DFT results

an unsupported (001) nanosheet comprising 4 cationic layers of orthorhombic Pca21-HfO2 (polar axis ∥ c, 2 (O → 2 F)/26 Å² on each face, +/− faces defined by as-cut P) was studied in HSE06 on r2SCAN+rVV10 geometries (remark: not checked against measurements; the film left that phase as it relaxed, and what it became depends on the search), where its surface excess energy per unit area, averaged over the top and bottom surfaces and referenced to the crystal and free HF and H2O at 0 K equals -1.504 J/m2, its E − E_ref (ref.: bulk monoclinic P21/c with isolated HF and H2O at 0 K) equals -542.3 meV per cation and its vacuum level on the side the polarization points toward minus that on the opposite side equals 0.00 eV.